[harmonic transition-state theory on r2SCAN+rVV10//rev-vdW-DF2] the reaction CH3N* → CH2N* + H* on Hf/N-terminated HfN(100) (remark: the same calculation in rev-vdW-DF2 missed its lab check on barriers; the program warned about an electronic state): log10(k_f/s⁻¹) at 200 °C = 8.4, log10(k_f/s⁻¹) at 300 °C = 9.0, log10(k_f/s⁻¹) at 400 °C = 9.5, log10(k_rev/s⁻¹) at 300 °C, per site at unit coverages = 7.9
[LDA] t-phase ZrO₂ (P42/nmc) with 3.12% Mg (cation-site basis) and 1.56% compensating O vacancies (O-site basis), clamped to the polar phase's (001) plane at 0% biaxial strain, in its own lowest orientation, one quasi-random Zr31MgO63 cell (remark: the same calculation in r2SCAN+rVV10 missed its lab check): total energy difference with respect to the Pca2_1 ferroelectric film = 11.1 meV per formula unit
[transition-state theory on rev-vdW-DF2//r2SCAN+rVV10] a-Si₃N₄ with an areal density of 4.3 per nm² for NH₂ and 4.3 per nm² for NH, reaction [C5H7O2]* + Hf(OiPr)4 → OiPr* + [C5H7O2]Hf(OiPr)3 (Hf(OiPr)4 = tetraisopropoxohafnium) at a full inhibitor layer of acetylacetone (enol) (bound by Hacac + NH2* → C5H7O2* + NH3; 3.4 per nm²), 1.16 nm² cell, gas at 10 Pa (remark: not checked against measurements; crowded by its periodic images; from a constrained structure, not a true saddle; its edge-sharing tetrahedra may be unusually reactive; one patch of a glass that a learned potential made; the final products' energy is unknown; the slab has a lower form; with estimated vibrations): log10 of the net rate per site in s⁻¹ at 150 °C, ignoring competing reactions = -60.5, log10 of the net rate per site in s⁻¹ at 250 °C, ignoring competing reactions = -50.2, log10 of the net rate per site in s⁻¹ at 350 °C, ignoring competing reactions = -43.1
[B3LYP-D4/C-PCM] second intermediate in the aqueous cleavage of the Si-N bond of Si(NH2)2F-NHSiH3 (a cluster model of silicon nitride) by water (helped by acetic acid), 3 further explicit waters, etchant at 1 mol/L, associative path; at this point: adduct: Si-N bond distance (bond to the leaving group) = 1.733 Å, internuclear separation R(Si–O) of the new bond = 1.691 Å, entering group–reaction centre–leaving group bond angle = 119 deg
[LAK on r2SCAN geometries] amorphous indium gallium zinc oxide with an atomic ratio of In:Ga:Zn = 5:1:6, O atom (bonded to 2 In and 1 Zn; 3.27 Å from the defect) at interstitial H (charge +1; as a hydroxyl; nearest metals In at 2.5 Å, In at 2.7 Å, In at 2.7 Å, Zn at 2.8 Å and Zn at 3.0 Å) (remark: such values missed their lab check; a learned potential made the glass): nuclear quadrupole coupling constant C_Q of ¹⁷O = 2.27 MHz
[r2SCAN+rVV10] fluorosilicate glass (SiOF) with 7% F (modelled as Si36F8O68), one Ar atom, at one cell's bottleneck, in a ring of 8 Si and 8 O atoms, centred 1.76 Å from the nearest atom of the undisturbed glass, closest contact Ar to F 2.62 Å (remark: the glass is a bond-switching model): distance covered in the barrier-crossing hop = 3.9 Å, Δr_max of the glass atoms (initial to final state of the jump) = 1.0 Å, single-jump E_a from the less stable side (coarser settings) = 0.07 eV, activation energy for that single hop out of the deeper well (coarser computational settings) = 1.12 eV
[r2SCAN+rVV10//rev-vdW-DF2] elementary step COH* + * → OH* + C* on Ir(111) (remark: not checked against measurements): ΔE_rxn (species adsorbed separately) = 0.68 eV
[r2SCAN+rVV10] otherwise bare Si(001)-2×1 surface with a full top layer of Ge atoms, reaction Sb (adatom) + Ge (top layer) → Sb (top layer) + Ge (adatom) (incorporation of an adatom), 2.36 nm² cell (remark: not checked against measurements): ΔE of incorporation (negative = energetically favorable) = -0.32 eV
[ωB97M-V/SMD//B3LYP-D4 with no outer waters] the aqueous equilibrium [Ba(H2O)9]²⁺ + H2PO4⁻ ⇌ [Ba(H2PO4)(H2O)8]⁺ + H2O, ligand, in any protonation state: phosphate (remark: this method missed its lab check; the method's mean absolute error on like measurements is 8.1 log units): binding constant expressed as log10 K at 25 °C = 0.9, standard reaction Gibbs energy at 25 °C = -5.3 kJ mol⁻¹
[r²SCAN] hexagonal GaN (P6₃mc, No. 186), Zn substituting for Ga at the I1 intrinsic stacking fault on (0001), charge -1 (remark: not checked against measurements): dopant segregation energy at the site closest to the fault plane, taken from the side of the polar fault with the lower dopant energy, negative values meaning segregation is favored = 0.074 eV, minimum segregation energy over sites near the planar fault, for the side of the polar fault on which the defect has the lower energy, negative if bound to the fault = 0.000 eV
[B2GP-PLYP-D3(BJ)//ωB97X-D3(BJ)] dissociative electron ionisation of an isolated SiHF₂Cl molecule giving neutral SiHFCl, F⁺ and 2 outgoing electrons (remark: not checked against measurements): thermodynamic threshold (T = 0 K) = 24.14 eV
[rev-vdW-DF2//r2SCAN+rVV10] NH₃ adsorbed on OH-terminated 4H-SiC(0001), with one OH on each top Si atom, coverage 1.02 per nm², intact (remark: not checked against measurements; an idealized termination): adsorption energy (negative if bound) = -0.44 eV
[r2SCAN-D4//ωB97X-D3(BJ)] the gas-phase dissociative electron attachment e⁻ + MgF2 → MgF + F⁻ (remark: not checked against measurements): thermodynamic threshold (T = 0 K) = 2.57 eV
[HSE06 on r2SCAN+rVV10 geometries] P21/c phase of ZrO₂, clamped to the polar phase's (101) plane at -2% biaxial strain, in its own lowest orientation (remark: not checked against measurements; the monoclinic phase is strongly distorted): theoretical band gap E_g = 5.91 eV
[LDA + Landauer transport] Co at the Σ9 (114)[11̄0] symmetric tilt boundary in body-centred cubic W, substituting for W, 1.17 solute atoms per nm² (remark: the same calculation in r2SCAN missed its lab check on pure metals' clean boundaries; the functionals differ widely on the added resistance; what a magnetic solute adds depends strongly on the functional; the functionals differ on the solute's moment; may not be converged; its magnetic state is unsure): spin-up channel area-specific resistance = 2.51 fΩ m², specific resistance for spin-down electrons = 2.51 fΩ m²
[r2SCAN+rVV10] a single Ir adatom on one layer of pseudomorphic Ir on Ru(0001) (remark: not checked against measurements; the added element's arrangement is assumed): activation energy for adatom hopping along the easiest direction = 0.358 eV